First-principles data

At the r²SCAN level, LiAgO (I4/mmm) shows a crystallographic density D_x of 5.49 g/cm³, a signed distance to the hull of all other phases (positive above) of -6 meV atom⁻¹ and a cohesive energy per atom of 3.55 eV/atom.
According to GGA-PBE, Mn3(BO3)4 (R32) has an average volume per atom of 9.9 Å³ per atom.